Calculations on the (10-1) surface of SnNb2SbO7F (P21) with r2SCAN yield a γ<sub>surf</sub> of 0.6 J/m2.
Calculations on the (100) surface of BaCeO3 (Pnma) with r2SCAN yield a γ<sub>surf</sub> of 0.9 J/m2.
Calculations on a Ga2 In1 Mn12 V9(100) slab (I4/mmm) with r2SCAN yield a γ<sub>surf</sub> of 1.9 J/m2.
Calculations on a Cu1 Ga1 La2 O6(11-20) slab (R32) with r2SCAN+U yield a γ<sub>surf</sub> of 1.2 J/m2.
With r2SCAN, we obtain for the (111) surface of Cs2CuInCl6 (Fm-3m) a γ<sub>surf</sub> of 0.1 J/m2.
With r2SCAN, we obtain for a Cu2 O15 V6(201) slab (C2/m) a γ<sub>surf</sub> of 0.4 J/m2.
Calculations on an α-WO<sub>3</sub>(102) slab (P4/ncc) with r2SCAN+rVV10 (remark: perhaps lowered by a distortion) yield a γ<sub>surf</sub> of 0.7 J/m2.
With r2SCAN, we obtain for an As1 B2 V5(001) slab (I4/mcm) a γ<sub>surf</sub> of 2.4 J/m2.
Calculations on a Bi5 Fe7 O18(110) slab (C2) with r2SCAN yield a γ<sub>surf</sub> of 0.6 J/m2.
Calculations on a Cu3 Te4 Zn1(01-15) slab (P3m1) with r2SCAN+rVV10 yield a γ<sub>surf</sub> of 0.4 J/m2.
With r2SCAN+U, we obtain for a Ba1 Cu1 Fe1 O5 Tm1(100) slab (P4mm) a γ<sub>surf</sub> of 1.3 J/m2.
Calculations on a Fe4 Li1 N4(100) slab (P-4) with r2SCAN yield a γ<sub>surf</sub> of 0.7 J/m2.
With r2SCAN, we obtain for a palmierite-type Sr<sub>3</sub>V<sub>2</sub>O<sub>8</sub>(10-11) slab a γ<sub>surf</sub> of 0.7 J/m2.
With r2SCAN, we obtain for the (111) surface of Cs7LiSn8 (Pa-3) (remark: may be polar) a γ<sub>surf</sub> of 0.2 J/m2.
With r2SCAN, we obtain for a F4 K1 Nd1(001) slab (Pnma) a γ<sub>surf</sub> of 0.4 J/m2.
Calculations on the (111) surface of SiB5C (C2/m) with r2SCAN yield a γ<sub>surf</sub> of 2.7 J/m2.